First-principles data

Calculations on the (100) MgSO₄ surface (space group I4̄) (10.4 Å thick film) with PBEsol yield a surface formation energy of 0.4 J/m2.